Within PBEsol, Mg3Rh2Cu (Cmmm) is found to have a bulk modulus of 110 GPa.
Within HSE06, rhombohedral BaCu2Si (R-3m, no. 166) is found to have a bulk modulus of 58 GPa.
hexagonal Ca3ZnAl3In2 (P-62m, no. 189) was studied in PBEsol, where its bulk modulus equals 51 GPa.
Within MACE-MPA-0+D3(BJ) (machine-learned potential), triclinic ZnScGaS3Te (P1, no. 1) is found to have a bulk modulus of 39 GPa.